Computed values

r2SCAN+rVV10 run on HexSH adsorbed on hydroxylated monoclinic ZrO2(-111), with 4.5 bridging OH per nm², associative (non-dissociative) adsorption at 0.75 nm⁻² (remark: at best metastable, as a reacted form is lower in r2SCAN+rVV10) finished: minimum S-Zr distance between adsorbate S and surface Zr = 2.91 Å, shortest S-H···O hydrogen bond length, from adsorbate H to acceptor O = 2.26 Å